Calculated properties

CV2 [Pbcn], [100] axis strained uniaxially by -1% / r²SCAN / longest distance from V to its first shell of neighbours: 2.037 Å / mean transverse strain: 0.263 %
Magnéli phase O15V8, [010] axis strained uniaxially by +1.5% / r²SCAN / longest distance from V to its first shell of neighbours: 2.147 Å / mean transverse strain: -0.359 %